Calculated properties

1. amorphous Ta2O5 with 4.7 OH per nm², reaction O-H* + hexyne → O-(hexyne·H)* (hexyne = 3-hexyne), 1.27 nm² cell: r2SCAN+rVV10 (remark: one patch of a glass that a learned potential made; the saddle may be that of another motion; the slab has a lower form) d_TS(H–C) of the bond formed in the reaction 1.12 Å, d_TS(C–O) of the bond formed in the reaction 2.75 Å, O–H separation at the saddle point for the bond that breaks 1.93 Å, lower bound on the magnitude of the imaginary vibrational frequency at the transition state 96 cm^-1, zero-point energy of the transition state less that of the separated reactants 0.00 eV
2. otherwise uncovered (11-20) surface of GaN, reaction H2(g) + CH3* → H* + CH4(g) (exchange with a surface group; the molecule's H atom bonds to the surface group's C atom, and the rest of the molecule stays on the surface) at a surface Ga atom, a neighbouring N bears H, 1.14 nm² cell: r2SCAN+rVV10 transition-state interatomic distance of the H–C bond made in the reaction 1.47 Å, d(H–H) at the TS (bond cleaved) 1.02 Å, transition-state interatomic distance of the Ga–C bond broken in the reaction 2.11 Å, lower bound on the magnitude of the imaginary frequency at the transition state 1120 cm^-1